Crystal & Theory & Thermal expansion at 300 K (a) [ppm/K] & Thermal expansion at 300 K (b) [ppm/K] & Thermal expansion at 300 K (c) [ppm/K] \\
\hline
M-type gadolinium tantalate & r²SCAN & 17.9 & 10.6 & 9.4 \\